Simulation summary

| Compound | Symmetry | Theory | Remark | net magnetic moment μ [μB per atom] | expt. |
|---|---|---|---|---|---|
| orthorhombic HfMoMn | #74 | r2SCAN | - | 0.0 | - |
| rhombohedral silicon monotelluride | #166 | r2SCAN+rVV10 | - | 0.0 | - |
| monoclinic Sr<sub>2</sub>VO(PO<sub>4</sub>)<sub>2</sub> | #9 | r2SCAN+U | the magnetic order is undecided | 0.1 | - |
| orthorhombic Sr<sub>2</sub>CaP<sub>2</sub> | #62 | LAK | - | 0.0 | - |
| cubic lead(II) zirconate | #221 | r2SCAN | - | 0.0 | - |
| rutile chromium(IV) oxide | #136 | r2SCAN | - | 0.7 | saturation moment per atom 0.677 μB (0 K) |
| monoclinic lithium nickel dioxide | #12 | r2SCAN | the magnetic order is undecided | 0.0 | - |
| cubic plumbous fluoride | #225 | r2SCAN | - | 0.0 | - |
| monoclinic Ag<sub>2</sub>Al<sub>2</sub>Te<sub>3</sub>Se | #5 | r2SCAN | - | 0.0 | - |
| LiCaPO4 | P61 | r2SCAN | - | 0.0 | - |
| bixbyite lanthanum sesquioxide | - | r2SCAN+U | - | 0.0 | - |
| Bi3SeS2 | P-3m1 | rev-vdW-DF2 | - | 0.0 | - |
| orthorhombic terbium orthoferrite | #62 | r2SCAN | 4f moments left out | 0.0 | - |
| monoclinic Li<sub>3</sub>Cu(CO<sub>3</sub>)(PO<sub>4</sub>) | #11 | r2SCAN+U | - | 0.0 | - |
| tetragonal Cu<sub>2</sub>BeGeSe<sub>4</sub> | #82 | r2SCAN | - | 0.0 | - |
| trigonal Mg<sub>2</sub>ZnAs<sub>2</sub> | #156 | r2SCAN+rVV10 | - | 0.0 | - |